DFT results

When an O atom (bonded to 2 In and 1 Ga; 3.76 Å from the defect) at an O vacancy holding one H (charge -1; as H on metal; the missing O was bonded to 2 In and 1 Ga; nearest metals In at 1.9 Å, Ga at 1.9 Å, In at 2.1 Å, Zn at 3.9 Å and Zn at 3.9 Å) in InGaZnO4 in a low-density amorphous state at 5.53 g/cm³ is calculated with DFT-r2SCAN (remark: such values missed their lab check; a learned potential made the glass; metals trap two of the electrons, and in HSE06 such forms are almost never as stable as charge +1), the ¹⁷O quadrupolar coupling constant C_Q is 5.01 MHz and the asymmetry parameter η of the electric field gradient tensor is 0.22.